Computed values

Task: estimate the PBEsol result for PbSb2O6-type SrSb₂O₆ [No. 162].
Answer: formation energy per atom -1.95 eV per atom

Task: estimate the PBEsol result for delta-ZrH2 [Fm-3m].
Answer: DOS within ~0.4 eV of EF 0.388 states/eV per atom

Q: What does r2SCAN give for a two-dimensional (2D) nanosheet of ZrHf₂S₅Te?
A: The calculated band gap is 0.36 eV.

Task: estimate the PBEsol result for neutral V_B in AlGa₂BN₄ [No. 6] (32-atom cell, μi = μi(pure element)) (remark: doubtful).
Answer: defect formation enthalpy ΔHf 6.83 eV